r2SCAN meta-GGA predicts that Fe4RuZr5 (P4/mmm) (in the unit cell of Ti5RuFe4) has a density of states within about 0.2 eV of the Fermi energy of 0.405 states/eV per atom.

r²SCAN-L predicts that GaTa2C (R-3m) has a density of states within about 0.2 eV of the Fermi energy of 0.471 states/eV per atom and a mean carrier speed at the Fermi energy of 4.996 10⁵ m/s.

BLYP predicts that Pd2Fe5Mn (Pmmm) has a density of states within about 0.2 eV of the Fermi energy of 0.809 states/eV per atom, a spin polarization near the Fermi level of -63.79 % and a maximum local spin moment of 3.583 μ_B.

HSE06 hybrid DFT predicts that Ni5Fe (P4/mmm) has a density of states within about 0.2 eV of the Fermi energy of 0.419 states/eV per atom, a spin polarization near the Fermi level of -51.97 % and a maximum local spin moment of 3.155 μ_B.

PBEsol+SOC gives SrMnGa (P4/nmm) a density of states within about 0.2 eV of the Fermi energy of 0.778 states/eV per atom, a maximum local spin moment of 3.152 μ_B and a magnitude of the largest atomic orbital magnetic moment of 0.019 μ_B.

WC predicts that Cd3SbI3 (Pm-3m) has a density of states within about 0.2 eV of the Fermi energy of 0.325 states/eV per atom.

DFT (PBEsol) predicts that Mo7Ni (P2/m) has a density of states within about 0.2 eV of the Fermi energy of 0.857 states/eV per atom.

TM predicts that PtCo4Mn (P2/m) (+4.5% [100] uniaxial strain) has a density of states within about 0.2 eV of the Fermi energy of 0.859 states/eV per atom, a spin polarization near the Fermi level of -50.15 % and a maximum local spin moment of 3.030 μ_B.

DFT (PBEsol) predicts that Al2B3As3Sb2 (Imm2) (+3% uniaxial strain along [010]) has a density of states within about 0.2 eV of the Fermi energy of 0.218 states/eV per atom, a strain energy of 4.516 meV/atom and a tension-positive uniaxial stress of 2.475 GPa.

HSE06+D3(BJ) gives NbSiSe (P4/nmm) (-0.8% (001) biaxial strain) a density of states within about 0.2 eV of the Fermi energy of 0.293 states/eV per atom.

AM05 gives GaNi5P (P4/mmm) ((100) biaxial strain, ε∥ = +1.6%, ε⊥ = 0) a density of states within about 0.2 eV of the Fermi energy of 0.196 states/eV per atom.

DFT-LDA gives Zr4N3 (R3m) (-1.6% biaxial strain in the (0001) plane) (remark: doubtful: the average over energy may be far from the value at the Fermi level itself, and can even change the other way) a density of states within about 0.2 eV of the Fermi energy of 0.589 states/eV per atom.

HSE06+D3(BJ) gives ZrTaSe2Te2 (P-3m1) (at 2 GPa) a density of states within about 0.2 eV of the Fermi energy of 0.370 states/eV per atom.

r²SCAN+rVV10 gives 3R-Nb2CS2 (+1.6% [11-20] uniaxial strain) a density of states within about 0.2 eV of the Fermi energy of 0.315 states/eV per atom.

DFT (PBEsol) gives Co2RuMgC (P4/mmm) (-1.5% (001) biaxial strain) a density of states within about 0.2 eV of the Fermi energy of 0.995 states/eV per atom, a spin polarization near the Fermi level of -2.76 %, a maximum local spin moment of 0.172 μ_B, a strain energy of 4.229 meV/atom and a mean biaxial stress (tension positive) of -5.020 GPa.

r²SCAN+rVV10 predicts that FeMo2B2 (P4/mbm) has a density of states within about 0.2 eV of the Fermi energy of 0.469 states/eV per atom, a spin polarization near the Fermi level of 6.27 % and a maximum local spin moment of 2.211 μ_B.

TM gives BiTi2 (I4/mmm) (pressure: 4 GPa) a density of states within about 0.2 eV of the Fermi energy of 1.171 states/eV per atom.

PBEsol+D3(BJ) predicts that Cu3In2Bi (Amm2) (at 2.5 GPa) has a density of states within about 0.2 eV of the Fermi energy of 0.328 states/eV per atom.

r2SCAN meta-GGA predicts that Ti2HfC (P63/mmc) has a density of states within about 0.2 eV of the Fermi energy of 0.598 states/eV per atom, a shear modulus (VRH average) of 71.91 GPa, a Hill Young's modulus EH of 183.9 GPa, a C11 of 270.4 GPa, a C12 of 113.1 GPa and a C13 of 64.92 GPa.

HSE06 hybrid DFT gives Mo2TaN3 (R32) a density of states within about 0.2 eV of the Fermi energy of 0.417 states/eV per atom, a shear modulus (VRH average) of 210.2 GPa, a Hill Young's modulus EH of 533.2 GPa, a C11 of 659.2 GPa, a C12 of 189.3 GPa and a C13 of 245.7 GPa.

r2SCAN meta-GGA predicts that Ir5Ni (Cmmm) has a density of states within about 0.2 eV of the Fermi energy of 1.243 states/eV per atom.

r2SCAN meta-GGA gives Co6NiGe (P-6m2) a density of states within about 0.2 eV of the Fermi energy of 0.793 states/eV per atom, a spin polarization near the Fermi level of -60.29 % and a maximum local spin moment of 1.823 μ_B.

DFT (PBEsol) gives AlGa4N2As3 (R3m) a density of states within about 0.2 eV of the Fermi energy of 0.075 states/eV per atom.

HSE06 hybrid DFT gives NiZr2As2 (P6_3/mmc) a density of states within about 0.2 eV of the Fermi energy of 0.140 states/eV per atom.